DFT results

We ran GGA-PBE on SrPbZr2O6 in Pmm2 (-0.8% biaxial strain in the (010) plane) (remark: doubtful) and found that its hole mass (harmonic mean over directions) is 1.923 m_e. We ran PBE+D3(BJ) on Mo4SSeTe6 in Pm and found that its hole mass (harmonic mean over directions) is 1.345 m_e. When pyrochroite MnH2O2 in P-3m1 is calculated with rev-vdW-DF2 (remark: not the ground state), the hole mass (harmonic mean over directions) is 1.208 m_e, the shear modulus (Hill average) is 30.48 GPa, the Young's modulus (Hill average) is 76.47 GPa, the elastic constant C11 is 131.1 GPa, the elastic constant C12 is 55.33 GPa and the elastic constant C13 is 21.42 GPa. We ran GGA-PBEsol on HfSiC2 in P63mc and found that its hole mass (harmonic mean over directions) is 0.359 m_e. We ran GGA-PBE on ordered Ta0.5Nb0.5VO5 in Pm (biaxial ε_∥ = -0.5%, (100) plane) (remark: doubtful) and found that its hole mass (harmonic mean over directions) is 3.907 m_e. We ran AM05 on gallium(III) nitride and found that its hole mass (harmonic mean over directions) is 0.391 m_e. Experimentally, it has a hole mass of 0.6 m_e (density-of-states). We ran GGA-PBE on a sheet of SnBrI (on the lattice of PbBrI) (remark: doubtful) and found that its hole mass (harmonic mean over directions) is 1.953 m_e. We ran GGA-PBEsol on wurtzite-derived magnesium germanium nitride (+3% [010] uniaxial strain, lateral dimensions fixed) and found that its hole mass (harmonic mean over directions) is 0.542 m_e, its energy relative to the unstrained cell is 8.066 meV/atom and its uniaxial stress, positive in tension is 7.370 GPa. We ran GGA-PBE on defect chalcopyrite zinc thiogallate (biaxial ε_∥ = -2%, (001) plane) and found that its hole mass (harmonic mean over directions) is 0.440 m_e, its energy relative to the unstrained cell is 3.912 meV/atom and its mean in-plane stress, positive in tension is -1.443 GPa. We ran GGA-PBEsol on alpha-Si3N4 in P31c (+0.5% biaxial strain in the (0001) plane) (remark: doubtful) and found that its hole mass (harmonic mean over directions) is 1.345 m_e. When ordered CuAl0.5Ga0.5O2 in P-3m1 is calculated with r²SCAN (remark: doubtful), the hole mass (harmonic mean over directions) is 4.037 m_e. When HfTi3O8 in Pmmm is calculated with GGA-PBE, the hole mass (harmonic mean over directions) is 2.488 m_e. We ran r²SCAN on ScGa2AlO6 in P-6m2 and found that its hole mass (harmonic mean over directions) is 0.800 m_e. We ran vdW-DF-C09 on Ba2CaTi3O9 in P-3m1 and found that its hole mass (harmonic mean over directions) is 1.120 m_e. When B5NP4 in Cm (-3% [010] uniaxial strain, lateral dimensions fixed) is calculated with GGA-PBEsol, the hole mass (harmonic mean over directions) is 0.288 m_e, the energy relative to the unstrained cell is 13.10 meV/atom and the uniaxial stress, positive in tension is -13.77 GPa. We ran GGA-PBEsol on ordered In0.25Ga0.25Al0.5P in R3m (+1.5% strain applied along the [0001] axis) and found that its hole mass (harmonic mean over directions) is 0.339 m_e, its energy relative to the unstrained cell is 2.046 meV/atom and its uniaxial stress, positive in tension is 2.074 GPa. We ran RPBE on a freestanding sheet of ordered W0.5Mo0.5Se1.5Te0.5 (uniaxial strain of +1.5% in the sheet plane, transverse to the shortest primitive vector, no Poisson relaxation) and found that its hole mass (harmonic mean over directions) is 0.542 m_e. We ran GGA-PBE on Pb2SbNbO6 in Amm2 (biaxial ε_∥ = +2.4%, (001) plane) and found that its hole mass (harmonic mean over directions) is 0.475 m_e. When zirconium nitride iodide in R-3m (biaxial ε_∥ = -1%, (0001) plane) is calculated with PBE+D3(BJ), the hole mass (harmonic mean over directions) is 0.567 m_e, the energy relative to the unstrained cell is 2.936 meV/atom and the mean in-plane stress, positive in tension is -2.281 GPa. We ran optB88-vdW on ordered AlSe0.25S0.75 in P3m1 and found that its hole mass (harmonic mean over directions) is 0.556 m_e. When LuScO3 in C2/m is calculated with GGA-PBE (remark: doubtful), the hole mass (harmonic mean over directions) is 1.162 m_e. We ran r²SCAN on K3TaO8 in I-42m (biaxial ε_∥ = -0.75%, (001) plane) (remark: doubtful: two programs disagree under PBEsol) and found that its hole mass (harmonic mean over directions) is 3.825 m_e. When ordered Hf0.5Zr0.25Ti0.25S2 in P2/m is calculated with PBE+D3(BJ), the hole mass (harmonic mean over directions) is 0.563 m_e. When MgSnO2 in P4mm is calculated with LDA, the hole mass (harmonic mean over directions) is 0.967 m_e.